Simulation summary

rigid-ion Morse (force field) gives rhombohedral Mg3Zn2O5 in R-3m an elastic constant C44 of 101.8 GPa, a Poisson's ratio (Hill average) of 0.251, a longitudinal speed of sound in a polycrystal of 7.929 km/s, a transverse speed of sound in a polycrystal of 4.571 km/s and an elastic Debye temperature of 717.6 K.

rigid-ion Morse (force field) predicts that rhombohedral Zn2ZrTiO6 in R3 has an elastic constant C44 of 100.4 GPa, a Poisson's ratio (Hill average) of 0.284, a longitudinal speed of sound in a polycrystal of 7.645 km/s, a transverse speed of sound in a polycrystal of 4.200 km/s and an elastic Debye temperature of 630.5 K.

HISS gives cubic Mg6HfO8 in Fm-3m an elastic constant C44 of 129.5 GPa, a Poisson's ratio (Hill average) of 0.211, a longitudinal speed of sound in a polycrystal of 7.614 km/s, a transverse speed of sound in a polycrystal of 4.607 km/s and an elastic Debye temperature of 694.9 K.

SevenNet-0 (machine-learned potential) gives In2Al3As2Sb3 in R3m an elastic constant C44 of 15.00 GPa, a Poisson's ratio (Hill average) of 0.343, a Vickers hardness (empirical estimate) of 2.505 GPa, a longitudinal speed of sound in a polycrystal of 3.890 km/s, a transverse speed of sound in a polycrystal of 1.901 km/s and an elastic Debye temperature of 204.9 K.

EAM (force field) gives CoCu3 in R-3m an elastic constant C44 of 44.70 GPa, a Poisson's ratio (Hill average) of 0.324, a longitudinal speed of sound in a polycrystal of 4.814 km/s, a transverse speed of sound in a polycrystal of 2.459 km/s and an elastic Debye temperature of 361.8 K.

MACE-MPA-0 (machine-learned potential) predicts that tetragonal KCsAl2Si2 in P4mm has an elastic constant C44 of 10.89 GPa, a Poisson's ratio (Hill average) of 0.227, a longitudinal speed of sound in a polycrystal of 3.385 km/s, a transverse speed of sound in a polycrystal of 2.011 km/s and an elastic Debye temperature of 217.5 K.

PET-OMAD-S (machine-learned potential) predicts that trigonal Cd5SnS4Se2 in P-3m1 has an elastic constant C44 of 34.89 GPa, a Poisson's ratio (Hill average) of 0.312, a longitudinal speed of sound in a polycrystal of 4.196 km/s, a transverse speed of sound in a polycrystal of 2.195 km/s and an elastic Debye temperature of 264.1 K.

PET-MAD-S 1.6 (machine-learned potential) predicts that trigonal Na2InScS4 in P-3m1 has an elastic constant C44 of 18.30 GPa, a Poisson's ratio (Hill average) of 0.269, a longitudinal speed of sound in a polycrystal of 5.254 km/s, a transverse speed of sound in a polycrystal of 2.952 km/s and an elastic Debye temperature of 355.2 K.